α-cristobalite SiO2(101) with 4.9 Si-H per nm², etch step (*O)3SiH + HF(g) + NH3(g) → (*O)2SiHF + *OH + NH3(g) (HF breaking the Si-O back bond, with NH3 as the proton's relay), 1.63 nm² slab model; HSE06-D3(BJ)//r2SCAN+rVV10 with a CCSD(T) cluster correction (remark: r2SCAN+rVV10 missed its lab check on barriers; a higher saddle may lie on the way; the saddle covers only a later part of the step); E_act (adsorbed reactants → TS) 0.63 eV; barrier height relative to the separated reactants -0.17 eV
Mo(110) (bare) vs. AlN(0001) (top Al atoms: 75% NH2, 25% NH3), initial uptake of MoO2Cl2 after the inhibitor 3-hexyne (100 Pa; a layer with a one-molecule gap in each cell wherever it stays), partial pressure of the precursor: 10 Pa; transition-state theory on optB88-vdW//r2SCAN+rVV10 (no better than guessing on published processes) (remark: r2SCAN+rVV10 missed its lab check on sticking probabilities; first steps on ideal surfaces, not a film's selectivity; the limits are for a further step that takes 1 s or no time; this approach missed its lab check on selectivity; uptake on AlN is rough; uptake on Mo(110) may be too high); lower bound on the orders of magnitude by which uptake is faster on Mo(110) than on AlN at 250 °C 3.0; lower bound on the orders of magnitude by which uptake is faster on Mo(110) than on AlN at 400 °C 3.7; lower bound on the orders of magnitude by which uptake is faster on Mo(110) than on AlN at 550 °C 4.0; upper bound on log10 of the uptake-rate ratio, Mo(110) to AlN, at 250 °C 6.0; upper bound on log10 of the uptake-rate ratio, Mo(110) to AlN, at 400 °C 5.9; upper bound on log10 of the uptake-rate ratio, Mo(110) to AlN, at 550 °C 5.9
Si(110) covered with hydrogen except at the reacting site, band of the symmetric N-H stretch of NH2 bonded to Si (one mode per cell) at the reacting site after the step NH3(g) → NH2* + H* (at two bonded surface atoms (bare Si and bare Si)), A_cell = 1.3 nm²; PBEsol (remark: not checked against measurements; the product may have lower forms; rough, from few k-points); per-cell infrared absorption intensity summed over x and y in the surface plane 52 km/mol
N2_i molecule in a-In-Ga-Zn-O at an In:Ga:Zn atomic ratio of 3:1:2, at the edge of a void, where it stays intact as N2 at net charge 0, neither N attached to a metal, electron chemical potential at the CBM, N2 gas reservoir; r2SCAN (remark: a learned potential made the glass; not checked against measurements; without dispersion; one site in one model); defect formation energy E^f[X^q] for q = 0 -0.09 eV
clean Co(0001) surface, reaction Hf(NMe2)4 → C8H23HfN4* + H* (by C-H scission; Hf(NMe2)4 = tetrakis(dimethylamido)hafnium) at a full inhibitor layer of (dimethylamino)trimethylsilane (bound by SiMe3(NMe2) → SiC5H14N* + ½ H2; 2.0 per nm²), slab cell with a surface area of 1.47 nm²; rev-vdW-DF2//r2SCAN+rVV10 (remark: not checked against measurements; an unconfirmed saddle; the inhibitors move aside, over an unknown barrier); TS energy relative to separated reactants 0.28 eV; surface reaction barrier starting from the adsorbed state 1.00 eV
NH2/NH-terminated amorphous Si3N4 (4.3 NH2/nm², 4.3 NH/nm²), reaction Mo(CO)6 → Mo(CO)5* + CO at a full inhibitor layer of 1,2,4-triazole (bound by triazole + NH2* → C2H2N3* + NH3; 3.4 per nm²), slab cell with a surface area of 1.16 nm²; rev-vdW-DF2//r2SCAN+rVV10 (remark: not checked against measurements; its edge-sharing tetrahedra may be unusually reactive; one patch of a glass that a learned potential made; the slab has a lower form); TS energy relative to separated reactants 1.32 eV; surface reaction barrier starting from the adsorbed state 1.85 eV; increase in TS energy caused by the inhibitor, relative to the uninhibited surface, each at its best site 0.66 eV; ΔE, separated reactants → adsorbed products 1.06 eV; ΔE, separated reactants → separated products 1.19 eV
V_O with 2 added F near the a-SiO2/a-InGaZnO4 interface, 0.7 Å into the a-InGaZnO4 from interface 2; HISS (remark: one site in one model; a lower structure may be missing; not checked against measurements); reaction energy of passivation with F2 as the atomic reservoir, EF at midgap of amorphous InGaZnO4 (negative if exothermic) -5.22 eV; ΔE_rxn for passivation from 2 HF releasing H2 (exothermic negative), at mid-gap EF of amorphous InGaZnO4 0.86 eV
HfZrO4 in #65, substitutional N impurity at the O site, 4g position with 1 Hf + 2 Zr coordination, d_mean = 2.10 Å, using the chemical potentials of the elemental phases; rev-vdW-DF2 with HSE06 band edges (remark: not checked against measurements); E_form (EF at midgap) 4.50 eV; stable charge state q at midgap EF -1 e
zinc blende GaAs, Ga-on-As antisite defect, charge +1, spin 3/2, about Td symmetry, nucleus: Ga with 4 As at 2.45 to 2.47 Å, 6.21 Å from the atom with the most spin, mean of 12 alike; DD-PBE0 on HSE06 geometries (remark: the ground state is unsure; the isotropic part lacks core polarization); ⁶⁹Ga isotropic hyperfine coupling 9.51 MHz; axial hyperfine coupling constant b of ⁶⁹Ga (with A∥ = a + 2b) 2.13 MHz
H diffusion into the Cu(110) surface, hydrogen at 1.8 atoms per nm², moving from its lowest energy minimum at depths up to 2.15 Å to its lowest at depths of 2.15 to 4.3 Å; BEEF-vdW on rescaled rev-vdW-DF2 geometries; overall barrier height excluding zero-point energy 0.36 eV
gaseous Hf(O)H⁻, singlet, anion of: hydridooxohafnium; ωB97X-D3(BJ); Hf partial atomic charge (Hirshfeld) -0.15 e; O partial atomic charge (Hirshfeld) -0.58 e; H partial atomic charge (Hirshfeld) -0.27 e
one Li atom on a free-standing 1H-WS2 sheet with an O impurity on one S site of the upper surface; r2SCAN+rVV10 (remark: not checked against measurements); Ea for penetration of the sheet from above, from the landing site 5.40 eV; through-layer migration barrier for an atom landing on the lower face, relative to its landing site 5.01 eV
hcp Ru in #194, diffusion of Ru-site Mo via Ru vacancies, path: the lowest for long-range travel; RPBE; Em 2.19 eV
Al4Ca in #139, native Ca interstitial; RPBE + transition-state theory with r2SCAN vibrations (remark: the same calculation in r2SCAN missed its lab check on diffusion in compounds; a lower path may exist); log₁₀ of the defect's own diffusivity parallel to c (cm²/s, not multiplied by defect concentration) at 300 °C -9.9
Zr2Ni2Sn in P4/mbm, r2SCAN structure; LAK; average carrier speed at the Fermi level 4.77 ×10⁵ m/s
gas-phase release of a singly charged fluorine cation from RuHF2⁺ to form RuHF; ωB97M-V//ωB97X-D3(BJ) (remark: not checked against measurements; a ground state's spin is unsure); dissociation energy D_0 11.65 eV